At the HISS level, near-interfacial H_i defect in an a-HfO2/a-InGa3Zn2O8 stack (1.9 Å into the amorphous InGa3Zn2O8 from interface 2, bonded to 1 O at charge +1, bonded to 1 In at charge -1) (remark: one site in one model; shallow levels aren't counted; includes a wider rearrangement of the stack) shows an only stable charge state within the gap of amorphous InGa3Zn2O8 of 1 e.
At the TASK level, vacant O site near the boundary between non-crystalline Al2O3 and non-crystalline InGa3Zn2O8 (0.8 Å into the amorphous InGa3Zn2O8 from interface 2, at a site bonded to 1 Al + 2 Ga) (remark: one site in one model; shallow levels aren't counted; a lower structure may be missing) shows an only stable charge state within the gap of amorphous InGa3Zn2O8 of 2 e.